DFT results

According to DFT-LDA, cubic K$_{3}$LiF$_{4}$ (Pm-3m) (remark: doubtful: the cell and its end members may not have kept one structure) has an energy relative to the composition-weighted average of LiF and KF in their Fm-3m forms of 173.7 meV atom⁻¹. According to DFT-LDA, rock-salt BaSe has a polycrystalline Poisson's ratio ν (Hill average) of 0.269, a longitudinal acoustic velocity (polycrystalline average) of 3.824 km s⁻¹, a polycrystalline transverse sound velocity of 2.151 km s⁻¹ and a Debye characteristic temperature from elastic data of 219.5 K.